Computed values

scalar-relativistic ωB97M-V run on C–Xe pair (neutral atoms, isolated), classical trajectories on the repulsive branch of the lowest potential curve found, at the stated c.m. energy (remark: not checked against measurements) finished: momentum-transfer cross section at 100 eV = 3.19 Å², momentum-transfer cross section at 300 eV = 1.76 Å², momentum-transfer cross section at 1000 eV = 0.813 Å², momentum-transfer cross section at 3000 eV = 0.349 Å²
scalar-relativistic ωB97M-V run on Cs–Hf pair (neutral atoms, isolated), classical trajectories on the repulsive branch of the lowest potential curve found, at the stated c.m. energy (remark: not checked against measurements) finished: momentum-transfer cross section at 100 eV = 6.02 Å², momentum-transfer cross section at 300 eV = 3.78 Å², momentum-transfer cross section at 1000 eV = 2.12 Å², momentum-transfer cross section at 3000 eV = 1.19 Å²
scalar-relativistic LDA run on an isolated pair of neutral Rb and Ba atoms, lowest electronic state found, classical scattering by the repulsive part of the potential, by centre-of-mass energy (remark: not checked against measurements) finished: momentum-transfer cross section at 100 eV = 6.00 Å², momentum-transfer cross section at 300 eV = 3.58 Å², momentum-transfer cross section at 1000 eV = 1.88 Å², momentum-transfer cross section at 3000 eV = 0.994 Å²
scalar-relativistic PBE0 run on Ne–As pair (neutral atoms, isolated), classical trajectories on the repulsive branch of the lowest potential curve found, at the stated c.m. energy (remark: not checked against measurements) finished: momentum-transfer cross section at 100 eV = 2.74 Å², momentum-transfer cross section at 300 eV = 1.65 Å², momentum-transfer cross section at 1000 eV = 0.787 Å², momentum-transfer cross section at 3000 eV = 0.356 Å²
scalar-relativistic CCSD(T) run on Ba–Au pair (neutral atoms, isolated), classical trajectories on the repulsive branch of the lowest potential curve found, at the stated c.m. energy (remark: not checked against measurements) finished: momentum-transfer cross section at 100 eV = 5.87 Å², momentum-transfer cross section at 300 eV = 3.91 Å², momentum-transfer cross section at 1000 eV = 2.31 Å², momentum-transfer cross section at 3000 eV = 1.30 Å²
scalar-relativistic Hartree-Fock run on S–Os pair (neutral atoms, isolated), classical trajectories on the repulsive branch of the lowest potential curve found, at the stated c.m. energy (remark: not checked against measurements) finished: momentum-transfer cross section at 100 eV = 4.05 Å², momentum-transfer cross section at 300 eV = 2.55 Å², momentum-transfer cross section at 1000 eV = 1.36 Å², momentum-transfer cross section at 3000 eV = 0.697 Å²
scalar-relativistic r2SCAN run on I–Bi pair (neutral atoms, isolated), classical trajectories on the repulsive branch of the lowest potential curve found, at the stated c.m. energy (remark: not checked against measurements) finished: momentum-transfer cross section at 100 eV = 6.43 Å², momentum-transfer cross section at 300 eV = 4.14 Å², momentum-transfer cross section at 1000 eV = 2.40 Å², momentum-transfer cross section at 3000 eV = 1.33 Å²
scalar-relativistic CCSD(T) run on Cl–Hg pair (neutral atoms, isolated), classical trajectories on the repulsive branch of the lowest potential curve found, at the stated c.m. energy (remark: not checked against measurements) finished: momentum-transfer cross section at 100 eV = 4.37 Å², momentum-transfer cross section at 300 eV = 2.72 Å², momentum-transfer cross section at 1000 eV = 1.48 Å²
scalar-relativistic Hartree-Fock run on Sn–Hg pair (neutral atoms, isolated), classical trajectories on the repulsive branch of the lowest potential curve found, at the stated c.m. energy (remark: not checked against measurements) finished: momentum-transfer cross section at 100 eV = 5.91 Å², momentum-transfer cross section at 300 eV = 3.91 Å², momentum-transfer cross section at 1000 eV = 2.24 Å², momentum-transfer cross section at 3000 eV = 1.26 Å²
scalar-relativistic PBE0 run on Mg–Br pair (neutral atoms, isolated), classical trajectories on the repulsive branch of the lowest potential curve found, at the stated c.m. energy (remark: not checked against measurements; the basis may hold a barely bound electron too tightly) finished: momentum-transfer cross section at 300 eV = 1.88 Å², momentum-transfer cross section at 1000 eV = 0.931 Å², momentum-transfer cross section at 3000 eV = 0.423 Å²
scalar-relativistic MP2 run on N–Mo pair (neutral atoms, isolated), classical trajectories on the repulsive branch of the lowest potential curve found, at the stated c.m. energy (remark: not checked against measurements) finished: momentum-transfer cross section at 100 eV = 2.43 Å², momentum-transfer cross section at 300 eV = 1.52 Å², momentum-transfer cross section at 1000 eV = 0.741 Å²
scalar-relativistic PBE0 run on Ar–Ba pair (neutral atoms, isolated), classical trajectories on the repulsive branch of the lowest potential curve found, at the stated c.m. energy (remark: not checked against measurements) finished: momentum-transfer cross section at 100 eV = 5.17 Å², momentum-transfer cross section at 300 eV = 2.98 Å², momentum-transfer cross section at 1000 eV = 1.44 Å², momentum-transfer cross section at 3000 eV = 0.702 Å²